DFT results

La6BiAs3Te2 (P-1), Te_{As}× (site 2 of 2), 36-atom host supercell / TM / density of electronic states g(E) within roughly 0.4 eV on either side of the Fermi level: 0.404 states/eV per atom